Computed values

compound, case, method, remark, result
"amorphous Si2N2O with 1.7 NH2, 3.4 OH and 3.4 NH per nm²", "etch step (*NH)2(*O)Si(OH) + HF(g) + NH3(g) → (*NH)2(*O)SiF + H2O(g) + NH3(g) (HF replacing OH, with NH3 as the proton's relay), at the Si that starts bonded to O at 1.62, O at 1.66, N at 1.70 and N at 1.73 Å, whose 1.62 Å bond breaks, 1.18 nm² cell", r2SCAN+rVV10, "one patch of a glass that a learned potential made; one site of one small amorphous model; the saddle covers only a later part of the step; the surface is metastable, as it has a lower form", "transition-state shift in the cell's outward dipole moment, referenced to the surface before the step 0.40 e Å; partial atomic charge (Hirshfeld) of the reacting Si in the transition structure 0.51 e; partial atomic charge (Hirshfeld) of the reacting O in the transition structure -0.19 e; partial atomic charge (Hirshfeld) of the reacting F in the transition structure -0.22 e; partial atomic charge (Hirshfeld) of the reacting N in the transition structure -0.19 e"
reaction Mo((CH3)3CN)2Cl2* + O* → Mo(CH3C(CH2)(CH3)N)((CH3)3CN)Cl2* + OH* on Mo(110), -, RPBE//rev-vdW-DF2, this method puts whole depositions too far uphill, ΔrE for separately adsorbed species 1.03 eV